Computed values

Calculations on La3ScGe3 in Pbam with DFT-r2SCAN (remark: the magnetic order is undecided) yield a net moment of 0.1 μB/atom.

With DFT-r2SCAN, we obtain for ScTiFeCo3GaAl in R3m a shear modulus of 85 GPa and a Young's modulus of 211 GPa.

With DFT-r2SCAN, we obtain for the (100) facet of W4Si3 in I-43d a surface energy of 2.0 J/m2.

Calculations on the (11-22) facet of Li2VMo3N6 in P6_3/mcm with DFT-r2SCAN yield a surface energy of 2.4 J/m2.

Calculations on orthorhombic SrZrO3 in Pnma with DD-r2SCANH with spin-orbit coupling yield an excess of the least direct gap over the band gap by DD-r2SCANH of 0.03 eV.

Experiment gives CuSe (P63/mmc) a density of 5.99 g/cm³ (298 K) and a cohesive energy of 603 kJ/mol, or 3.12 eV per atom (heats of formation). Calculations on klockmannite CuSe in P63/mmc (no spin) with r2SCAN+rVV10 yield a density of 6.04 g/cm³, a cohesive energy of 3.58 eV/atom and a states at Fermi level of 0.283 per eV per atom.

Calculations on MnSi2B2O8 in P321 with r2SCAN+U (remark: the magnetic order is undecided) yield a largest atomic moment of 4.40 μB, a magnetisation of 0.00 T and a lead of parallel spins over the best other order of 0.0 meV per magnetic atom.

Calculations on Fe6Rh2Pt in P-3m1 with DFT-r2SCAN yield a net moment of 2.3 μB/atom.